{"compound": "Zn2Sn2GeO8", "space_group": "C2/m", "method": "PBEsol", "formation energy [eV/atom]": -1.56}
{"compound": "NbTaAg2O6", "space_group": "R3", "method": "SevenNet-l3i5 (machine-learned potential)", "formation energy [eV/atom]": -1.87}
{"compound": "NbTaSrBa3O9", "space_group": "P3m1", "method": "PBE", "formation energy [eV/atom]": -2.93}
{"compound": "Al2Ga2In3ScO12", "space_group": "R3", "method": "PW91", "remark": "doubtful: it includes the strain energy of another functional's geometry", "formation energy [eV/atom]": -2.24}
{"compound": "MgCdO2", "space_group": "R-3m", "method": "PBEsol", "formation energy [eV/atom]": -1.90}
{"compound": "Sn6Ni2CoFe3", "space_group": "Cmmm", "method": "LDA", "remark": "doubtful: it includes the strain energy of another functional's geometry", "formation energy [eV/atom]": -0.14}
{"compound": "SrPdCdGa2", "space_group": "P4/nmm", "method": "PBE", "remark": "doubtful: it includes the strain energy of another functional's geometry", "formation energy [eV/atom]": -0.52}
{"compound": "GaIn2AlTe4", "space_group": "I222", "method": "PBEsol", "formation energy [eV/atom]": -0.15}
{"compound": "ZrInCN", "space_group": "P4/mmm", "method": "PET-MAD-S 1.6 (machine-learned potential)", "formation energy [eV/atom]": -0.33}
{"compound": "K6Si2O7", "space_group": "P21/c", "method": "PBE+D3", "remark": "doubtful: it includes the strain energy of another functional's geometry", "formation energy [eV/atom]": -2.26}
{"compound": "AlScY2In4N8", "space_group": "P3m1", "method": "PET-OMat-S (machine-learned potential)", "formation energy [eV/atom]": -0.69}
{"compound": "Nb3Ti2HfC5N", "space_group": "Cm", "method": "PBEsol", "formation energy [eV/atom]": -0.95}
{"compound": "Hf3CN2", "space_group": "Immm", "method": "PBEsol", "formation energy [eV/atom]": -1.72}
{"compound": "Si6Sn5Ge", "space_group": "Cm", "method": "PET-OMat-S (machine-learned potential)", "formation energy [eV/atom]": 0.12}
{"compound": "Al3ScGa4P8", "space_group": "Fmm2", "method": "PET-MAD-S 1.6 (machine-learned potential)", "formation energy [eV/atom]": -0.65}
{"compound": "NbTiSn2Ba4O12", "space_group": "I4/mmm", "method": "SevenNet-l3i5 (machine-learned potential)", "formation energy [eV/atom]": -2.57}
{"compound": "W2SSe3", "space_group": "C2/m", "method": "PBE+D3(BJ)", "formation energy [eV/atom]": -0.65}
{"compound": "Fe2AsI", "space_group": "P-6m2", "method": "MACE-MPA-0 (machine-learned potential)", "formation energy [eV/atom]": 0.15}
{"compound": "Ge2N2O", "space_group": "Cmc21", "method": "PBE", "formation energy [eV/atom]": -0.52}
{"compound": "ThCoGa4", "space_group": "Cmcm", "method": "PBEsol", "formation energy [eV/atom]": -0.53}
{"compound": "GaAgCaSb2", "space_group": "P3m1", "method": "PBEsol", "formation energy [eV/atom]": -0.35}
{"compound": "diiron arsenide (Fe2As)", "space_group": "P-62m", "method": "revPBE", "remark": "doubtful: it includes the strain energy of another functional's geometry", "formation energy [eV/atom]": -0.02}
{"compound": "CsKAgInBr6", "space_group": "F-43m", "method": "PBEsol", "formation energy [eV/atom]": -1.24}
{"compound": "Ga2Al2PAs3", "space_group": "R3m", "method": "PBEsol", "remark": "doubtful: it includes the strain energy of another functional's geometry", "formation energy [eV/atom]": -0.37}